Simulation summary

| Compound | Space group | Case | Method | Result | lab value |
|---|---|---|---|---|---|
| In2Ga2SeTe3 | Fmm2 | - | DFT-PBE | formation energy -0.2 eV/atom | - |
| BaSr2Ru3O9 | P4/mmm, no. 123 | (100) in-plane biaxial strain of -1.6% | DFT-PBEsol | volume 12 Å³/atom | - |
| LaAgTa2O7 | I-4m2, no. 119 | ε_[110] = -1%, uniaxial | DFT-PBE | calculated smallest direct gap 1.554 eV | - |
| galena (lead sulphide) | - | - | MACE-MPA-0 (machine-learned potential) | bulk modulus 50 GPa | bulk modulus = 62.8 GPa (rocksalt (B1)) |